Calculated properties

Compound & System & Functional & Remark & Initial-state In 1s core-level binding energy shift relative to the In average in the defect-free film [eV] & In 1s binding energy shift in the initial-state approximation, relative to the same atom without the defect [eV] \\
\hline
amorphous In-Ga-Zn oxide (In:Ga:Zn = 2:3:1) & In atom (with a share of the trapped electrons; neighbours O at 2.06, 2.14 and 2.15 Å; nearest metal In at 2.84 Å; 1.44 Å from the defect) at an O vacancy (charge 0; the missing O was bonded to 3 In; nearest metals In at 1.4 Å, In at 2.1 Å, In at 2.2 Å, Ga at 3.1 Å and Zn at 3.3 Å) & r2SCAN & not checked against measurements; a learned potential made the glass; with the core hole its sign may differ & 0.07 & 0.34 \\
amorphous In-Ga oxide (In:Ga = 2:1) & In atom (bonded to 5 O; to 6 O without the defect; 3.98 Å from the defect) at an O vacancy (charge 0; the missing O was bonded to 2 In and 1 Ga; nearest metals Ga at 1.5 Å, In at 1.9 Å, In at 2.4 Å, In at 3.2 Å and Ga at 3.3 Å) & r2SCAN & not checked against measurements; a learned potential made the glass; with the core hole its sign may differ & -0.10 & 0.03 \\
amorphous In-Zn-O with In:Zn = 5:1 & In atom (bonded to 4 O; to 5 O without the defect; 2.41 Å from the defect) at an O vacancy (charge +2; the missing O was bonded to 2 In and 2 Zn; nearest metals Zn at 2.3 Å, In at 2.4 Å, In at 2.4 Å, Zn at 2.7 Å and In at 3.8 Å) & r2SCAN & not checked against measurements; a learned potential made the glass; without the cell's charged background, about 0.2 eV higher per unit of positive charge; with the core hole its sign may differ & 0.39 & 0.48 \\
amorphous In-Ga-O with In:Ga = 1:2 & In atom (bonded to 6 O; 2.82 Å from the defect) at interstitial H (charge -1; as H on metal; nearest metals Ga at 1.6 Å, Ga at 2.2 Å, Ga at 2.6 Å, In at 2.8 Å and Ga at 3.1 Å) & r2SCAN & not checked against measurements; a learned potential made the glass; usually not the lowest form at this charge; without the cell's charged background, about 0.2 eV higher per unit of positive charge; with the core hole its sign may differ & -0.36 & -0.01 \\
low-density non-crystalline InGaZnO4 (mass density 4.75 g/cm³) & In atom (bonded to 5 O; 3.70 Å from the defect) at an O vacancy holding one H (charge -1; as H on metal; the missing O was bonded to 3 In; nearest metals In at 1.7 Å, In at 1.7 Å, In at 2.2 Å, Zn at 3.1 Å and Zn at 3.3 Å) & r2SCAN & not checked against measurements; a learned potential made the glass; it may ionize in a larger cell; metals trap two of the electrons, and in HSE06 such forms are almost never as stable as charge +1; without the cell's charged background, about 0.2 eV higher per unit of positive charge; with the core hole its sign may differ & 0.10 & 0.17 \\
am-In2O3 & In atom (neighbours O at 2.09, 2.19, 2.21, 2.22 and 2.29 Å; H at 1.87 Å; nearest metal In at 3.02 Å; 1.87 Å from the defect) at an O vacancy with one H 2.6 Å away (charge -1; as H on metal; the missing O was bonded to 4 In; the metals nearest to the vacant site are In at 1.8 Å, In at 2.1 Å, In at 2.3 Å, In at 3.0 Å and In at 3.9 Å) & r2SCAN & not checked against measurements; a learned potential made the glass; it may ionize in a larger cell; metals trap two of the electrons, and in HSE06 such forms are almost never as stable as charge +1; without the cell's charged background, about 0.2 eV higher per unit of positive charge; with the core hole its sign may differ & -0.07 & 0.00 \\
amorphous In-Ga oxide (In:Ga = 1:1) & In atom (with a share of the trapped electrons; neighbours O at 2.08, 2.10, 2.15 and 2.20 Å; nearest metal In at 2.77 Å; 2.77 Å from the defect) at interstitial H (charge -1; as a hydroxyl; nearest metals Ga at 2.5 Å, In at 2.5 Å, In at 2.7 Å, In at 2.7 Å and In at 2.8 Å) & r2SCAN & not checked against measurements; a learned potential made the glass; it may ionize in a larger cell; metals trap two of the electrons, and in HSE06 such forms are almost never as stable as charge +1; includes a lasting rearrangement of the glass; without the cell's charged background, about 0.2 eV higher per unit of positive charge; with the core hole its sign may differ & 0.31 & 0.44 \\
a-InGaZnO (In:Ga:Zn = 10:1:1) & In atom (bonded to 5 O; 3.89 Å from the defect) at interstitial H (charge -1; as a hydroxyl; nearest metals In at 2.4 Å, In at 2.5 Å, In at 2.7 Å, In at 2.9 Å and Ga at 3.2 Å) & r2SCAN & not checked against measurements; a learned potential made the glass; it may ionize in a larger cell; metals trap two of the electrons, and in HSE06 such forms are almost never as stable as charge +1; includes a lasting rearrangement of the glass; without the cell's charged background, about 0.2 eV higher per unit of positive charge; with the core hole its sign may differ & -0.04 & 0.15 \\
a-InGaZnO (In:Ga:Zn = 2:1:3) & In atom (bonded to 5 O; to 6 O without the defect; 2.18 Å from the defect) at an O vacancy (charge 0; the missing O was bonded to 3 In and 1 Zn; nearest metals In at 2.2 Å, In at 2.3 Å, Zn at 2.4 Å, Zn at 3.2 Å and Zn at 3.2 Å) & r2SCAN & not checked against measurements; a learned potential made the glass; it may ionize in a larger cell; includes a lasting rearrangement of the glass; with the core hole its sign may differ & 0.20 & 0.42 \\
amorphous In-Zn-O with In:Zn = 1:2 & In atom (bonded to 6 O; 2.61 Å from the defect) at interstitial H (charge -1; as a hydroxyl; nearest metals In at 2.4 Å, Zn at 2.5 Å, Zn at 2.5 Å, In at 2.6 Å and Zn at 3.4 Å) & r2SCAN & not checked against measurements; a learned potential made the glass; it may ionize in a larger cell; metals trap two of the electrons, and in HSE06 such forms are almost never as stable as charge +1; without the cell's charged background, about 0.2 eV higher per unit of positive charge; with the core hole its sign may differ & -0.33 & -0.02 \\
a-InGaZnO (In:Ga:Zn = 3:1:2) & In atom (with a share of the trapped electrons; neighbours O at 2.06, 2.09 and 2.15 Å; nearest metal In at 2.92 Å; 1.46 Å from the defect) at an O vacancy (charge 0; the missing O was bonded to 3 In and 1 Ga; nearest metals In at 1.5 Å, Ga at 1.8 Å, In at 2.3 Å, In at 2.4 Å and Zn at 3.0 Å) & r2SCAN & not checked against measurements; a learned potential made the glass; it may ionize in a larger cell; with the core hole its sign may differ & 0.48 & 0.15 \\
amorphous In-Zn-O with In:Zn = 2:1 & In atom (bonded to 5 O; 3.09 Å from the defect) at an O vacancy holding one H (charge +1; as H on metal; the missing O was bonded to 3 In; nearest metals In at 2.0 Å, In at 2.3 Å, In at 2.4 Å, In at 3.1 Å and In at 3.2 Å) & r2SCAN & not checked against measurements; a learned potential made the glass; the structure isn't a minimum in HSE06; without the cell's charged background, about 0.2 eV higher per unit of positive charge; with the core hole its sign may differ & 0.17 & 0.13 \\